At the DFT-PBEsol level, a film with its surfaces parallel to the (100) planes of ordered W₀.₅Mo₀.₅Si₂ (~8 Å slab cut parallel to the {001} planes of the tetragonal parent structure) shows a work function φ of 4.51 eV.
According to DFT-HSE06, a sheet of Sn4Te3S3Se2 (remark: doubtful: this k-mesh is coarse for a metal) has a work function φ of 5.22 eV.
According to DFT-PBEsol, the (001) surface plane of monoclinic NiPdGeSi (P2₁) (11.1 Å thick layer) has a work function φ of 4.61 eV.
At the rev-vdW-DF2 level, a two-dimensional crystal of 1T-TiSe₂ (P3̄m1) (layer count 5) shows a work function φ of 5.53 eV.
At the DFT-PBEsol level, the (112̄0) surface plane of hexagonal TaWN₂ (tantalum tungsten nitride) (P6̄m2) (8.7 Å thick layer) shows a work function φ of 4.52 eV.
According to RPBE, the (100) surface of Ti4CS (I-4m2) (6.7 Å film) has a work function φ of 2.94 eV.
According to WC, the (010) surface of CoCuSi2 (Pmc21) (5.7 Å film) has a work function φ of 3.94 eV.
According to PW91, the (010) surface plane of monoclinic ordered NiGe₀.₅Si₀.₅ (P2₁/m) (6.8 Å thick layer) has a work function φ of 4.65 eV.